Calculated properties

crystal & case & functional & remark & result \\
\hline
gas-phase ion-pair formation e⁻ + TiCp(NMe2)3 → Ti(NMe2)3⁺ + Cp⁻ + e⁻ & - & ωB97M-V//ωB97X-D3(BJ) & not checked against measurements & thermodynamic energy threshold E_thr at 0 K 7.24 eV \\
[Ni(C3H2O4)(H2O)4] (solvent: water) & octahedral, triplet, ligand bound by 2 carboxyl O; ligand, in any protonation state: malonate & ωB97M-V/SMD//B3LYP-D4 with no outer waters & - & E_HOMO -9.635 eV; orbital energy of the possibly diffuse LUMO 0.567 eV; solvation free energy (continuum model) -269.6 kJ/mol; dipole moment μ 20.13 D \\
bare Pt(111) & reaction MoO2Cl2 → MoO2Cl* + Cl* at a full inhibitor layer of acetylacetone (enol) (bound by Hacac → C5H7O2* + ½ H2; 2.4 per nm²), 1.67 nm² cell, gas at 10 Pa & transition-state theory on optB88-vdW//r²SCAN+rVV10 & not checked against measurements; a higher saddle may lie on the way; an unconfirmed saddle; the inhibitors move aside, over an unknown barrier; with estimated vibrations & Arrhenius activation energy of the reaction from the adsorbed state at 400 °C 0.55 eV; log10 k_fwd (k_fwd in s⁻¹, adsorbed reactant) at 400 °C 9.1; common logarithm of the rate coefficient for the reverse process (per second) at 400 °C 9.5; log10(r_fwd / s⁻¹) per site at 400 °C, reverse reaction neglected 1.2 \\
m-ZrO2(-111) hydroxylated with 4.5 bridging OH nm⁻² & HfCl4 adsorbed on a full inhibitor layer of butanal (bound by butanal + H* → C4H9O*; 3.0 per nm²), less one molecule per cell,, 1.33 nm² cell, gas at 10 Pa & transition-state theory on HSE06-D3(BJ)//r²SCAN+rVV10 & not checked against measurements; with estimated vibrations & log10 of the fractional coverage of physisorbed or chemisorbed intact molecules in equilibrium with the gas at 250 °C, not counting reactions 0.0 \\
underdense amorphous InGaZnO4 of density 5.24 g/cm³ & O atom (bonded to 1 In and 2 Zn at 1.88 to 2.03 Å), defect-free, quenched sample 7 & HSE06 on r²SCAN geometries & such values missed their lab check; a learned potential made the glass & ¹⁷O quadrupole coupling constant (C_Q) 5.47 MHz \\
aqueous conversion of [Pb(H2PO4)(H2O)4]⁺ (square pyramidal, singlet, ligand bound by 1 phosphoryl O, protonated at phosphoryl O ×2) to [Pb(H2PO4)(H2O)6]⁺ (pentagonal bipyramidal, singlet, ligand bound by 1 phosphoryl O, protonated at phosphoryl O ×2) & balanced by liquid water; ligand, in any protonation state: phosphate & ωB97M-V/SMD//B3LYP-D4 with 12 explicit outer waters and a learned potential's vibrations & not checked against measurements; unsure by about 10 kJ/mol & ΔG⦵ at 25 °C 22.0 kJ/mol \\
gaseous Ga(MeCp)Me & name: methyl(methylcyclopentadienyl)gallium & ωB97M-V without VV10//ωB97X-D3(BJ) & - & electric dipole moment 0.93 D \\
aqueous conversion of [Bi(C2H3N3)(H2O)7]³⁺ (square antiprismatic, singlet, ligand bound by 1 ring N, protonated at ring N) to [Bi(C2H3N3)(H2O)6]³⁺ (pentagonal bipyramidal, singlet, ligand bound by 1 ring N, protonated at ring N) & balanced by liquid water; ligand, in any protonation state: 1,2,4-triazole & r²SCAN-D4/SMD//B3LYP-D4 with no outer waters & not checked against measurements & ΔG⦵ at 25 °C 18.3 kJ/mol \\